Calculated properties

Crystal & System & Method & Remark & Stable charge with the Fermi level at the VBM of Al0.25Ga0.75N [e] & Stable charge with the Fermi level at the CBM of Al0.25Ga0.75N [e] \\
\hline
N vacancy near the interface of Si$_3$N$_4$ deposited on the polar faces of Al$_{0.25}$Ga$_{0.75}$N & 5.3 Å into the amorphous Si3N4 from interface 2, the N face, (000-1), of Al0.25Ga0.75N against Si3N4, at a site bonded to 3 Si & HSE06 hybrid DFT & one site in one model; shallow levels aren't counted; includes a wider rearrangement of the stack & 3 & -1 \\
oxygen vacancy near the interface of (0001)-oriented Al$_{0.25}$Ga$_{0.75}$N with Al$_2$O$_3$ & 3.0 Å into the amorphous Al2O3 from interface 1, the Ga face, (0001), of Al0.25Ga0.75N against Al2O3, at a site bonded to 4 Al & r2SCAN meta-GGA & one site in one model; shallow levels aren't counted; a lower structure may be missing & 2 & 0.00 \\
N dangling bond (backed by three Ga) with added H near the interface of SiO2 on the polar faces of Al0.25Ga0.75N & 1.1 Å into the Al0.25Ga0.75N from interface 2, the N face, (000-1), of Al0.25Ga0.75N against SiO2 & HISS & one site in one model; shallow levels aren't counted; a lower structure may be missing & 1 & 0.00 \\